Calculated properties

Compound & Space group & Theory & Result \\
\hline
Ir₃RhY₄ & P4/mmm, tetragonal & r2SCAN meta-GGA & unscreened free-carrier plasma energy ħω_p 3.83 eV; minimum unscreened ħω_p over polarizations 3.64 eV; lowest bulk plasmon energy 11.09 eV; localised surface plasmon Q factor (−ε1/ε2) for 633 nm light 0.85; solar absorptance αs (opaque) 36 %; visible light transmittance of a 10 nm film 47 % \\
RhTe₂Zr₆ & P6̄2m, hexagonal & r2SCAN meta-GGA & unscreened free-carrier plasma energy ħω_p 3.21 eV; minimum unscreened ħω_p over polarizations 1.82 eV; lowest bulk plasmon energy 17.61 eV; solar absorptance αs (opaque) 42 %; visible light transmittance of a 10 nm film 21 %; hyperbolic window width 0.06 eV \\
As₃O₂Sc₄Sr₂ & I4/mmm, tetragonal & r2SCAN meta-GGA & unscreened free-carrier plasma energy ħω_p 2.51 eV; minimum unscreened ħω_p over polarizations 0.87 eV; lowest bulk plasmon energy 15.04 eV; solar absorptance αs (opaque) 67 %; visible light transmittance of a 10 nm film 69 %; hyperbolic window width 0.00 eV \\
Ag₇Cu₂ & I4/mmm, tetragonal & r2SCAN meta-GGA & unscreened free-carrier plasma energy ħω_p 8.76 eV; minimum unscreened ħω_p over polarizations 8.39 eV; localised surface plasmon Q factor (−ε1/ε2) for 633 nm light 6.5; solar absorptance αs (opaque) 11 %; visible light transmittance of a 10 nm film 56 %; hyperbolic window width 0.00 eV \\
CoPd2S4 & Imma & r2SCAN meta-GGA & unscreened free-carrier plasma energy ħω_p 2.75 eV; minimum unscreened ħω_p over polarizations 2.56 eV; lowest bulk plasmon energy 21.14 eV; solar absorptance αs (opaque) 49 %; visible light transmittance of a 10 nm film 26 %; hyperbolic window width 0.00 eV \\
CaRuGa5 & P4/mmm & r2SCAN meta-GGA & unscreened free-carrier plasma energy ħω_p 4.76 eV; minimum unscreened ħω_p over polarizations 4.67 eV; lowest bulk plasmon energy 14.51 eV; localised surface plasmon Q factor (−ε1/ε2) for 633 nm light 0.14; solar absorptance αs (opaque) 38 %; visible light transmittance of a 10 nm film 19 % \\
Ag₅La₆Ru & Cmmm, orthorhombic & r2SCAN meta-GGA & unscreened free-carrier plasma energy ħω_p 3.58 eV; minimum unscreened ħω_p over polarizations 3.33 eV; lowest bulk plasmon energy 10.71 eV; solar absorptance αs (opaque) 42 %; visible light transmittance of a 10 nm film 26 %; hyperbolic window width 0.00 eV \\
Ag₂CuY₃ & P4/mmm, tetragonal & r2SCAN meta-GGA & unscreened free-carrier plasma energy ħω_p 4.76 eV; minimum unscreened ħω_p over polarizations 4.58 eV; lowest bulk plasmon energy 11.61 eV; localised surface plasmon Q factor (−ε1/ε2) for 633 nm light 0.59; solar absorptance αs (opaque) 38 %; visible light transmittance of a 10 nm film 52 % \\
CrNi₂Rh₅ & I4/mmm, tetragonal & r2SCAN meta-GGA & unscreened free-carrier plasma energy ħω_p 6.07 eV; minimum unscreened ħω_p over polarizations 5.64 eV; lowest bulk plasmon energy 9.08 eV; localised surface plasmon Q factor (−ε1/ε2) for 633 nm light 0.66; solar absorptance αs (opaque) 24 %; visible light transmittance of a 10 nm film 11 % \\
LaAuZn & P63/mmc & r2SCAN meta-GGA & unscreened free-carrier plasma energy ħω_p 4.30 eV; minimum unscreened ħω_p over polarizations 4.23 eV; lowest bulk plasmon energy 12.34 eV; localised surface plasmon Q factor (−ε1/ε2) for 633 nm light 1.0; solar absorptance αs (opaque) 33 %; visible light transmittance of a 10 nm film 39 % \\
CaLa₃Ru & Pm3̄m, cubic & r2SCAN meta-GGA & unscreened free-carrier plasma energy ħω_p 2.95 eV; lowest bulk plasmon energy 9.92 eV; localised surface plasmon Q factor (−ε1/ε2) for 633 nm light 0.05; solar absorptance αs (opaque) 41 %; visible light transmittance of a 10 nm film 30 %; mean imaginary part of the interband dielectric function from 800 to 2500 nm 37 \\
Ni3Sn2 & R-3m & r2SCAN meta-GGA & unscreened free-carrier plasma energy ħω_p 2.69 eV; minimum unscreened ħω_p over polarizations 2.62 eV; lowest bulk plasmon energy 15.48 eV; localised surface plasmon Q factor (−ε1/ε2) for 633 nm light 0.55; solar absorptance αs (opaque) 40 %; visible light transmittance of a 10 nm film 35 % \\